{"compound": "Pd2Au2Al", "space_group": "I4/mmm", "system": "In substituting for Al, 1 in 5", "method": "r2SCAN+D3(BJ)", "substitutional energy [eV]": 1.3}
{"compound": "triclinic Ga8S5Se3", "space_group": "P1", "system": "chlorine at the selenium position (site 1 of 3), 1 in every 6 substituted", "method": "r2SCAN+rVV10", "substitutional energy [eV]": 0.7}
{"compound": "BaIr2As2", "space_group": "I4/mmm", "method": "MACE-MPA-0 (machine-learned potential)", "V/N [Å³/atom]": 22}
{"compound": "(110) tetragonal intermetallic Y4RuNi3 surface", "space_group": "P4/mmm", "system": "4.7 Å thick film", "method": "HSE", "remark": "doubtful: it includes the strain energy of another functional's geometry", "surface energy σ [J/m^2]": 1.2}
{"compound": "monoclinic CCrN5Nb5", "space_group": "Pm", "system": "hafnium at the niobium position (site 2 of 5), 1 in every 10 substituted", "method": "r²SCAN", "remark": "not the ground state", "substitutional energy [eV]": -1.2}
{"compound": "tetragonal Ba2AgGa4Ge3 (barium silver gallium germanide)", "space_group": "P-4m2", "system": "neutral gallium monovacancy (site 1 of 3), 30-atom supercell", "method": "DFT-LDA", "near-Fermi-level density of states (DOS, window half-width ≈ 0.4 eV) [states/eV per atom]": 0.349}
{"compound": "rhombohedral KCd2Zn2As3 (potassium cadmium zinc arsenide)", "space_group": "R-3m", "system": "(11-20)-oriented surface, 4.2 Å thick film", "method": "HSE12", "CBM depth below vacuum [eV]": 2.5}
{"compound": "(100) orthorhombic GeO2 surface", "space_group": "Pnma", "system": "4.8 Å thick film", "method": "revTPSS", "remark": "doubtful: it includes the strain energy of another functional's geometry", "surface energy σ [J/m^2]": 0.8}